DFT results

CuV7 (space group I4/mmm); GGA-PBEsol (remark: without LO-TO splitting); ω_max(Γ): 305 cm⁻¹
Hg3Pb2Te5 (space group I-4m2); PET-OMat-S+D3(BJ) (machine-learned potential) (remark: without LO-TO splitting); ω_max(Γ): 126 cm⁻¹
CdTlZr4C2 (space group P-6m2); PET-MAD-S 1.6 (machine-learned potential) (remark: without LO-TO splitting); ω_max(Γ): 535 cm⁻¹
Ag2Pd3Sb (space group Cmmm); PET-OMat-S (machine-learned potential) (remark: without LO-TO splitting); ω_max(Γ): 169 cm⁻¹
Cu3Pd2Ni2Ti (space group P4mm); PET-OMat-S (machine-learned potential) (remark: without LO-TO splitting); ω_max(Γ): 267 cm⁻¹
PtNb7 (space group R-3m); GGA-PBEsol (remark: without LO-TO splitting); ω_max(Γ): 249 cm⁻¹
V2NbIr3 (space group P4/mmm); GGA-PBEsol (remark: without LO-TO splitting); ω_max(Γ): 297 cm⁻¹
BaGe3O4 (space group P-62c); MACE-MPA-0 (machine-learned potential) (remark: without LO-TO splitting); ω_max(Γ): 618 cm⁻¹